Simulation summary

compound	symmetry	case	theory	remark	result
Cu on W's site in amorphous W2C	-	mean over sites	PBEsol on r²SCAN geometries	not checked against measurements; a learned potential made the glass; some hops end in hardly any well; sites were chosen for an easy hop of the host's atom	migration energy for exchange with a neighbouring W vacancy 0.24 eV
Ru2Al3	I4/mmm	Si_{Al}, 4e sublattice of Al	r²SCAN + defect scattering theory	not checked against measurements	isotropic average of the dilute-limit defect resistivity per at.% 4.72 μΩ cm per at.%; specific residual resistivity along the a axis (dilute limit) 2.08 μΩ cm per at.%; out-of-plane (c-axis) residual resistivity per at.%, dilute limit 10.0 μΩ cm per at.%
removal of one neutral CF3 fragment from the free As(CF3)3⁻ ion to leave As(CF3)2⁻	-	-	ωB97M-V//ωB97X-D3(BJ)	not checked against measurements	fragmentation energy at 0 K 0.94 eV
reaction SiH2F(GeH3) + H2O → SiHF(OH)(GeH3) + H2 in aqueous solution	-	un-ionized molecules at 1 M in pure water, without explicit solvation	DLPNO-CCSD(T)/CBS//B3LYP-D4 plus ωB97M-V/SMD solvation	checked against only a few measurements	reaction free energy at 25 °C -80.8 kJ mol⁻¹